According to r2SCAN+rVV10, RbCdPuSe3 in Cmcm has a net spin moment of 0.00 μB/atom.